product complex for the gas-phase protonolysis reaction WH<sub>3</sub>(O)F + H<sub>2</sub> → WH<sub>4</sub>(O) + HF, singlet state by ωB97M-V//ωB97X-D3(BJ) (remark: not checked against measurements) -> enthalpy at 298 K relative to the separated reactants 126.8 kJ/mol